Computed values

1. Mg₂Y₆Ga₃Si (I4mm), (001)-plane biaxial strain: -2.4%: MACE-MPA-0 (machine-learned potential) (remark: without LO-TO splitting) top zone-centre optical mode 226 cm^-1
2. Al2Ge (P63/mmc): HSE06+D3(BJ) formation energy 0.27 eV per atom
3. MoTi5C4Si2 (P3m1): r2SCAN ρ 5.101 g/cm^3, nearest-neighbor distance averaged over all atoms 2.201 Å, a-axis lattice constant 3.070 Å, unit-cell edge length c 17.53 Å, average distance from the Mo site to its 3 nearest neighbors 2.117 Å
4. Na2Rb2SSe (P4mm): r2SCAN+rVV10 computed lowest direct bandgap 2.009 eV